| compound | space group | system | functional | remark | result |
|---|---|---|---|---|---|
| monoclinic O2Zr | - | interstitial Zr, charge +1, spin 1/2, about C1 symmetry, nucleus: Zr with 7 O at 2.13 to 2.29 Å and 1 Zr at 2.76 Å, 2.76 Å from the atom with the most spin | DFT-HSE06 | not checked against measurements | quadrupolar coupling constant of ⁹¹Zr 26.1 MHz; η_EFG 0.85 |
| HfO4Zr | Pc, no. 7 | vacant O site adjacent to a N dopant on an O site, polar orthorhombic phase, Hf and Zr in alternate (001) planes, charge 0, spin 1/2, on the O site with 1 Hf and 2 Zr at a mean 2.11 Å and the O site with 2 Hf and 2 Zr at a mean 2.19 Å, about C1 symmetry, nucleus: Zr with 6 O at 2.10 to 2.22 Å, with the most spin | PBEsol on HSE06 geometries | - | quadrupolar coupling constant of ⁹¹Zr -53.5 MHz; spin density integrated over the atom's Voronoi cell 0.286 electrons |